crystal & symmetry & method & remark & result \\
\hline
MnPt2 & I4_1/amd & r2SCAN & metallic, and in good metals electrons carry most of the heat & κe at 300 K (Wiedemann–Franz, PBEsol) 37 W/(m K); bulk/shear modulus ratio 2.31; speed of longitudinal sound waves 4.43 km s⁻¹; transverse sound velocity 2.32 km s⁻¹; Debye-averaged speed of sound 2.60 km s⁻¹; T_Debye 314 K; minimum lattice thermal conductivity 0.83 W/(m K) \\
Ca2Ir3CuSn4 & P-4m2 & r2SCAN & - & product of resistivity and electron mean free path along the least favourable axis 28.2 ×10⁻¹⁶ Ω m² \\
Ni2AuSn & Pmmn & r2SCAN & - & Ni 3d PDOS at EF (states/eV/Ni atom) 0.64; Au 5d PDOS at EF (states/eV/Au atom) 0.12; Sn 5s PDOS at EF (states/eV/Sn atom) 0.060; Sn 5p PDOS at EF (states/eV/Sn atom) 0.35 \\
Li2NpSnCl8 & P-1 & r2SCAN+U & - & shortest Li–Cl distance 2.34 Å; shortest Np–Cl distance 2.59 Å; shortest Sn–Cl distance 2.77 Å \\
CsLiNpO3 & Cmcm & r2SCAN & - & energy above hull (E_hull) 0.0 meV/atom; cohesive energy 5.22 eV per atom; volumetric mass density 6.74 g/cm3; ΔHf (incl. SOC) -2.696 eV per atom \\
VSe4At & C2/c & HSE06 & - & theoretical band gap 0.0 eV \\
Ta3Ru4Al & P4/mmm & r2SCAN & - & DOS at EF with SOC 0.38 per eV per atom; E_coh (SOC) 6.87 eV per atom \\
Ti2Ni3Sn2 & R3m & r2SCAN & - & Ti 3d electron count per atom (filled states) 2.9; occupied Ti 3d band center relative to the Fermi level -2.21 eV; Ni 3d electron count per atom (filled states) 8.9; occupied Ni 3d band center relative to the Fermi level -2.31 eV; Sn 5s electron count per atom (filled states) 1.4; occupied Sn 5s band center relative to the Fermi level -8.57 eV \\
Rb5Br2Cl3 & C2/m & r2SCAN+rVV10 & - & energy separation ΔE to the next valence band 0.01 eV \\
KLi6RhO6 & R-3m & r2SCAN & - & K 3p electron count per atom (filled states) 5.9; occupied K 3p band center relative to the Fermi level -13.62 eV; Rh 4d electron count per atom (filled states) 6.7; occupied Rh 4d band center relative to the Fermi level -4.28 eV; O 2p electron count per atom (filled states) 5.2; occupied O 2p band center relative to the Fermi level -2.72 eV \\
La4SiPTe2 & P2/m & r2SCAN+rVV10 & - & La 5d PDOS at EF (states/eV/La atom) 0.48; La 4f PDOS at EF (states/eV/La atom) 0.057; Si 3p PDOS at EF (states/eV/Si atom) 0.12; P 3p PDOS at EF (states/eV/P atom) 0.044; Te 5s PDOS at EF (states/eV/Te atom) 0.001; Te 5p PDOS at EF (states/eV/Te atom) 0.060 \\
NbIrB3 & Cmcm & r2SCAN & - & product of resistivity and electron mean free path along the least favourable axis 27.8 ×10⁻¹⁶ Ω m² \\
Sc2RuCu & Fm-3m & r2SCAN & - & average Bader volume of Sc 10.7 Å³; average Bader volume of Ru 26.1 Å³; average Bader volume of Cu 18.7 Å³ \\
RbMgZnF6 & Imma & r2SCAN & - & Zn 3d PDOS at EF (states/eV/Zn atom) 0.78; F 2p PDOS at EF (states/eV/F atom) 0.37 \\
La5Y2In & Fmm2 & r2SCAN & - & ε′(633 nm) -10; imaginary relative permittivity (2nk) at 633 nm 23 \\
MoPt2Au & P4/mmm & r2SCAN & - & CIE 1976 lightness 83; colour parameter a* -3; b* -1; chroma C* 3 \\